MACE-MPA-0 (machine-learned potential) predicts that a neutral lanthanum vacancy (V_La) (8-fold site) in La8SiBi5 (I-4, #82) (28-atom cell, from the pure elements) has a defect formation enthalpy ΔH_f of 1.7 eV.
EAM (force field) predicts that WAgCu(110) surface (I4mm, #107) (13.5 Å film) has a surface energy γ of 1.7 J/m^2.